Calculated properties

crystal & symmetry & method & average nearest-neighbor distance at the 5-coordinate Mg site [Å] \\
\hline
monoclinic Mg2ZrTiO6 & C2/m & r2SCAN meta-GGA & 2.124 \\
Mg2LaTaO6 & C2/m & r2SCAN meta-GGA & 2.027 \\
Mg2ScNbO6 & C2/m & r2SCAN meta-GGA & 2.120 \\
MgAlSiN3 & P21 & HSE06 hybrid DFT & 2.244 \\